DFT results

| formula | space group | system | theory | result |
|---|---|---|---|---|
| Cu4Ni2Sc | I4/mmm | - | PBEsol+DMFT | largest lasting moment of a d shell in the paramagnet 0.096 μB; largest instantaneous moment of a d shell 0.991 μB; mass enhancement of the quasiparticles 1.272 |
| AlRh3Zn2(010) | Cmmm | slab thickness = 6.3 Å | PBEsol+DMFT | largest lasting moment of a d shell in the paramagnet 0.101 μB; largest instantaneous moment of a d shell 1.102 μB; mass enhancement of the quasiparticles 1.197 |
| ScFeC2 | P4/nmm | (100) surface, 6.6 Å film | PBEsol+DMFT | largest lasting moment of a d shell in the paramagnet 2.346 μB; largest instantaneous moment of a d shell 2.609 μB |
| full-Heusler AlMn2Ti | - | - | PBEsol+DMFT | largest lasting moment of a d shell in the paramagnet 1.607 μB; largest instantaneous moment of a d shell 2.469 μB; mass enhancement of the quasiparticles 3.197 |